First-principles data

| Compound | Space group | Method | R at λ = 450 nm [%] | R at λ = 550 nm [%] | R at λ = 633 nm [%] | R at λ = 650 nm [%] |
|---|---|---|---|---|---|---|
| Y2TiNi3Ge4 | P-4m2 | r²SCAN | 45 | 44 | 52 | 52 |
| Pd3Zn4 | Immm | r²SCAN | 55 | 60 | 64 | 65 |